## rutile O2Ti (space group #136)
GGA-PBEsol results
GH: 110.1 GPa
VRH-averaged elastic modulus E: 284.4 GPa
second-order elastic constant C11: 275.0 GPa
second-order elastic constant C12: 197.6 GPa
second-order elastic constant C13: 160.8 GPa
experiment: shear modulus = 111 GPa (rutile), Young's modulus = 283 GPa (rutile, ceramic), C11 = 271.43 GPa (rutile, single crystal, 298 K), C12 = 176.6 GPa (rutile), C13 = 149 GPa (rutile, single crystal, 293 K)

## NiSi2Zr (space group #123)
MACE-MPA-0 (machine-learned potential) results
remark: without LO-TO splitting
highest phonon wavenumber at q = 0 (without LO–TO splitting): 309 1/cm